Simulation summary

According to DFT (r2SCAN), Sr2Pt3Sn4Ge in P-4m2 has a states at the Fermi level per eV per atom of its element (Sr 4d) of 0.36, a states at the Fermi level per eV per atom of its element (Pt 5d) of 0.20, a states at the Fermi level per eV per atom of its element (Sn 5s) of 0.049, a states at the Fermi level per eV per atom of its element (Sn 5p) of 0.38, a states at the Fermi level per eV per atom of its element (Ge 4s) of 0.056 and a states at the Fermi level per eV per atom of its element (Ge 4p) of 0.24.

According to r2SCAN+rVV10, AsBi₂Y₃ in P3̄m1 has a states at the Fermi level per eV per atom of its element (Y 4d) of 0.16, a states at the Fermi level per eV per atom of its element (Bi 6s) of 0.001, a states at the Fermi level per eV per atom of its element (Bi 6p) of 0.12, a states at the Fermi level per eV per atom of its element (As 4s) of 0.001 and a states at the Fermi level per eV per atom of its element (As 4p) of 0.051.

According to DFT (r2SCAN), VInSn4 in P4/mcc has a states at the Fermi level per eV per atom of its element (V 3d) of 0.75, a states at the Fermi level per eV per atom of its element (In 5s) of 0.11, a states at the Fermi level per eV per atom of its element (In 5p) of 0.14, a states at the Fermi level per eV per atom of its element (Sn 5s) of 0.069 and a states at the Fermi level per eV per atom of its element (Sn 5p) of 0.30.

According to r2SCAN+rVV10, Ag₃Pt₃Te₈ in R3̄m has a states at the Fermi level per eV per atom of its element (Ag 4d) of 0.21, a states at the Fermi level per eV per atom of its element (Pt 5d) of 0.41, a states at the Fermi level per eV per atom of its element (Te 5s) of 0.042 and a states at the Fermi level per eV per atom of its element (Te 5p) of 0.66.

At the DFT (r2SCAN) level, CoGaMnPd in F4̄3m shows a states at the Fermi level per eV per atom of its element (Mn 3d) of 0.25, a states at the Fermi level per eV per atom of its element (Co 3d) of 0.26, a states at the Fermi level per eV per atom of its element (Pd 4d) of 0.11, a states at the Fermi level per eV per atom of its element (Ga 4s) of 0.037 and a states at the Fermi level per eV per atom of its element (Ga 4p) of 0.23.

According to r2SCAN+rVV10, Ge₂SbSr₂ in P4/mbm has a states at the Fermi level per eV per atom of its element (Sr 4d) of 0.16, a states at the Fermi level per eV per atom of its element (Ge 4s) of 0.031, a states at the Fermi level per eV per atom of its element (Ge 4p) of 0.28, a states at the Fermi level per eV per atom of its element (Sb 5s) of 0.048 and a states at the Fermi level per eV per atom of its element (Sb 5p) of 0.22.

According to r2SCAN+rVV10, La₆PdTe₅ in C2/m has a states at the Fermi level per eV per atom of its element (La 5d) of 0.75, a states at the Fermi level per eV per atom of its element (La 4f) of 0.094, a states at the Fermi level per eV per atom of its element (Pd 4d) of 0.060, a states at the Fermi level per eV per atom of its element (Te 5s) of 0.005 and a states at the Fermi level per eV per atom of its element (Te 5p) of 0.060.

At the DFT (r2SCAN) level, Re₂Yb in P6₃/mmc shows a states at the Fermi level per eV per atom of its element (Yb 5d) of 0.37, a states at the Fermi level per eV per atom of its element (Yb 4f) of 1.95 and a states at the Fermi level per eV per atom of its element (Re 5d) of 0.49.

According to DFT (r2SCAN), SrPt2Ge2 in P4/nmm has a states at the Fermi level per eV per atom of its element (Sr 4d) of 0.37, a states at the Fermi level per eV per atom of its element (Pt 5d) of 0.31, a states at the Fermi level per eV per atom of its element (Ge 4s) of 0.052 and a states at the Fermi level per eV per atom of its element (Ge 4p) of 0.40.

At the DFT (r2SCAN) level, NbRh2Pd2 in Cmcm shows a states at the Fermi level per eV per atom of its element (Nb 4d) of 0.33, a states at the Fermi level per eV per atom of its element (Rh 4d) of 0.94 and a states at the Fermi level per eV per atom of its element (Pd 4d) of 0.57.

According to DFT (r2SCAN), ZrTa3B4 in Pmm2 has a states at the Fermi level per eV per atom of its element (Zr 4d) of 0.33, a states at the Fermi level per eV per atom of its element (Ta 5d) of 0.38 and a states at the Fermi level per eV per atom of its element (B 2p) of 0.046.

According to DFT (r2SCAN), SrMg4Sn3 in P4/mmm has a states at the Fermi level per eV per atom of its element (Sr 4d) of 0.12, a states at the Fermi level per eV per atom of its element (Sn 5s) of 0.012 and a states at the Fermi level per eV per atom of its element (Sn 5p) of 0.17.

According to DFT (r2SCAN), CaMg₂Si₂ in I4/mmm has a states at the Fermi level per eV per atom of its element (Ca 3d) of 0.27 and a states at the Fermi level per eV per atom of its element (Si 3p) of 0.32.

At the DFT (r2SCAN) level, ScSi₂Zr₂ in P4/mbm shows a states at the Fermi level per eV per atom of its element (Sc 3d) of 0.93, a states at the Fermi level per eV per atom of its element (Zr 4d) of 0.95 and a states at the Fermi level per eV per atom of its element (Si 3p) of 0.11.

According to DFT (r2SCAN), Sr3Ag8In3 in C2/m has a states at the Fermi level per eV per atom of its element (Sr 4d) of 0.51, a states at the Fermi level per eV per atom of its element (Ag 4d) of 0.047, a states at the Fermi level per eV per atom of its element (In 5s) of 0.061 and a states at the Fermi level per eV per atom of its element (In 5p) of 0.76.

At the DFT (r2SCAN) level, La2Rh5InSi2 in P4/mbm shows a states at the Fermi level per eV per atom of its element (La 5d) of 0.22, a states at the Fermi level per eV per atom of its element (La 4f) of 0.020, a states at the Fermi level per eV per atom of its element (Rh 4d) of 0.26, a states at the Fermi level per eV per atom of its element (In 5s) of 0.037, a states at the Fermi level per eV per atom of its element (In 5p) of 0.23 and a states at the Fermi level per eV per atom of its element (Si 3p) of 0.12.

According to DFT (r2SCAN), Ni₂S₂Tl in I4/mmm has a states at the Fermi level per eV per atom of its element (Tl 6s) of 0.027, a states at the Fermi level per eV per atom of its element (Tl 6p) of 0.11, a states at the Fermi level per eV per atom of its element (Ni 3d) of 0.90 and a states at the Fermi level per eV per atom of its element (S 3p) of 0.61.

At the DFT (r2SCAN) level, Sc4RhCu2Al in R-3m shows a states at the Fermi level per eV per atom of its element (Sc 3d) of 0.76, a states at the Fermi level per eV per atom of its element (Rh 4d) of 0.18, a states at the Fermi level per eV per atom of its element (Cu 3d) of 0.11 and a states at the Fermi level per eV per atom of its element (Al 3p) of 0.27.

According to DFT (r2SCAN), PtSbSn in P2₁/c has a states at the Fermi level per eV per atom of its element (Pt 5d) of 0.12, a states at the Fermi level per eV per atom of its element (Sn 5s) of 0.033, a states at the Fermi level per eV per atom of its element (Sn 5p) of 0.34, a states at the Fermi level per eV per atom of its element (Sb 5s) of 0.024 and a states at the Fermi level per eV per atom of its element (Sb 5p) of 0.39.

According to DFT (r2SCAN), Mg₂MoRu in P4mm has a states at the Fermi level per eV per atom of its element (Mo 4d) of 0.59 and a states at the Fermi level per eV per atom of its element (Ru 4d) of 0.33.

At the DFT (r2SCAN) level, Ni₄PtTi in F4̄3m shows a states at the Fermi level per eV per atom of its element (Ti 3d) of 0.64, a states at the Fermi level per eV per atom of its element (Ni 3d) of 0.63 and a states at the Fermi level per eV per atom of its element (Pt 5d) of 0.62.

At the DFT (r2SCAN) level, Al₃Hf₃Ni₂Pd in P6̄2m shows a states at the Fermi level per eV per atom of its element (Hf 5d) of 0.53, a states at the Fermi level per eV per atom of its element (Ni 3d) of 0.33, a states at the Fermi level per eV per atom of its element (Pd 4d) of 0.080 and a states at the Fermi level per eV per atom of its element (Al 3p) of 0.17.

At the DFT (r2SCAN) level, FeIr₃ in I4/mmm shows a states at the Fermi level per eV per atom of its element (Fe 3d) of 0.47 and a states at the Fermi level per eV per atom of its element (Ir 5d) of 0.60.

According to DFT (r2SCAN), Co₈NiY₃ in R3̄m has a states at the Fermi level per eV per atom of its element (Y 4d) of 0.44, a states at the Fermi level per eV per atom of its element (Co 3d) of 0.83 and a states at the Fermi level per eV per atom of its element (Ni 3d) of 0.61.